Computed values

AlBiSe$_{2}$F$_{4}$ (space group P1) / r2SCAN+rVV10 / volume 18 Å³/atom
AgF$_{2}$ (space group I2$_{1}$2$_{1}$2$_{1}$) / r²SCAN / net magnetic moment 0.0 μB/atom
Zr$_{2}$AlSe$_{6}$ (space group P2$_{1}$/m) / r2SCAN+rVV10 / density 5.08 g/cm³ / energy above competing phases 28 meV/atom / cohesive energy 4.86 eV/atom
Ti$_{5}$ZrC$_{6}$ (space group C2/m) / r²SCAN / volume 11 Å³/atom
NiBi$_{2}$S$_{5}$ (space group P2/m) / r2SCAN+rVV10 / formation energy -0.4 eV/atom
MnP-type IrSi (space group Pnma) / the learned potential PET-MAD (at r2SCAN's structures) / formation energy by a learned potential -0.731 eV per atom / height above the mixture of other formulas by a learned potential -44 meV per atom / pressure by a learned potential at DFT's cell 0.1 GPa; vs measured: formation enthalpy = -133.89 kJ/mol
Sn$_{2}$SiO$_{4}$ (space group P4$_{2}$/mbc) / r2SCAN+rVV10 / formation energy -2.0 eV/atom
chalcopyrite BeGeAs$_{2}$ / r2SCAN+rVV10 / density 4.90 g/cm³ / energy above competing phases -66 meV/atom / cohesive energy 3.76 eV/atom
AgCrZr$_{2}$ (space group P4/nmm) / r²SCAN / formation energy 0.0 eV/atom
ordered Sr$_{0.5}$Ca$_{0.5}$S (space group P4/nmm) / r²SCAN / shear modulus 38 GPa / Young's modulus 93 GPa
SiB$_{2}$CS$_{2}$ (space group P3m1) / r2SCAN+rVV10 / shear modulus 58 GPa / Young's modulus 137 GPa
Tc$_{3}$Mo$_{2}$ThO$_{14}$ (space group R$\bar{3}$m) / r2SCAN+U / gain of the lowest order found, collinear or not, over the try's own 1.9 meV per magnetic atom / gain of a non-collinear order with the crystal held 22.2 meV per magnetic atom / angle between the nearest spins that lie on no one line 120 ° / gain of a non-collinear order over the lowest collinear one 1.9 meV per magnetic atom / gain of a non-coplanar order over the lowest flat or collinear one 1.9 meV per magnetic atom / lead of the lowest order, collinear or not, over parallel spins 158 meV per magnetic atom
Bi$_{2}$Ag$_{2}$MgCa(101) (space group P2$_{1}$/m) / r2SCAN+rVV10 / work function 3.7 eV
AlY$_{2}$LaO$_{6}$ (space group Cmc2$_{1}$) / HSE / theoretical band gap 6.0 eV
CuLiO$_{2}$ (space group C2/m) / r2SCAN+U / volume 9 Å³/atom
CoNi (space group Pnma), (010) surface / GGA-PBEsol / work function 5.2 eV
ZrBaN$_{2}$ (space group P4/nmm) / AFQMC on cohesion (with the RPA's size correction) / cohesive energy by AFQMC 5.87 eV per atom / share of the cohesive energy that comes from correlation 43 %
MnV4O5 (space group Cmc21) / r2SCAN+U / net magnetic moment 0.0 μB/atom
MoMnTeO$_{6}$ (space group P2$_{1}$2$_{1}$2) / r²SCAN / volume 14 Å³/atom
HgBe4Se5 (space group Pna21) / r²SCAN / volume 19 Å³/atom
PO2 (space group Cm) / r2SCAN+rVV10 / shear modulus 23.1 GPa / Young's modulus 60.2 GPa
Al$_{2}$GaCo (space group Cm) / r²SCAN / formation energy -0.3 eV/atom
Al$_{2}$CuAgSe$_{4}$ (space group I$\bar{4}$2m) / HSE / formation energy -0.8 eV/atom
Ta$_{3}$SiBi$_{2}$ (space group P1), non-spin-polarized / r2SCAN+rVV10 / volume 23 Å³/atom
Na$_{2}$TeI$_{6}$ (space group P$\bar{3}$1m) / r2SCAN+rVV10 / density 4.48 g/cm³ / energy above competing phases 83 meV/atom / cohesive energy 2.15 eV/atom
Ti$_{2}$In$_{3}$S$_{8}$ (space group Imm2) / r²SCAN / formation energy -1.1 eV/atom
Cr$_{3}$Al$_{8}$O$_{15}$ (space group P2/m) / r2SCAN+U / formation energy -3.0 eV/atom
LiC$_{2}$F$_{14}$P (space group P$\bar{1}$) / r2SCAN+rVV10 / net magnetic moment 0.0 μB/atom
RhCrZnO$_{4}$ (space group Imma) / r2SCAN+U / net magnetic moment 0.0 μB/atom
Li2FeF4 (space group Pbam) / r2SCANh / theoretical band gap 2.9 eV
CuPd2F6 (space group P21/c) / HSE / theoretical band gap 3.2 eV
Pd$_{5}$Te$_{3}$ (space group Cmcm) / r2SCAN+rVV10 / theoretical band gap 0.0 eV